Simulation summary

crystal	space group	case	method	remark	result
cubic Ba2TmRuO6	Fm-3m	-	r²SCAN	-	vibrational Helmholtz energy A_vib at 50 K 54 meV/atom; vibrational Helmholtz energy A_vib at 100 K 52 meV/atom; vibrational Helmholtz energy A_vib at 200 K 39 meV/atom; vibrational Helmholtz energy A_vib at 298 K 18 meV/atom; vibrational Helmholtz energy A_vib at 600 K -85 meV/atom; vibrational Helmholtz energy A_vib at 1000 K -279 meV/atom
rhombohedral CaPdF6	R-3	conduction electrons	r²SCAN + spin-orbit coupling	The electrons are so heavy that they may hop rather than move in bands, which the calculation assumes	absolute Seebeck coefficient S(T = 900 K) at doping level N = 1e+18 cm⁻³ -885 μV/K; absolute Seebeck coefficient S(T = 900 K) at doping level N = 1e+19 cm⁻³ -686 μV/K; absolute Seebeck coefficient S(T = 900 K) at doping level N = 1e+20 cm⁻³ -488 μV/K; absolute Seebeck coefficient S(T = 900 K) at doping level N = 1e+21 cm⁻³ -288 μV/K
tetragonal silver iron sulfide	I-42d	-	r²SCAN	-	constant-volume specific heat capacity at 298 K 0.400 J g⁻¹ K⁻¹
Fe2Ge3O8	C2/m	at 300 K	r²SCAN+U	-	100 × F_cubic/F_harmonic at classical thermal displacements 13; four-phonon percentage of the total scattering rate of heat-carrying phonons 4; tunnelling contribution as a percentage of thermal conductivity 3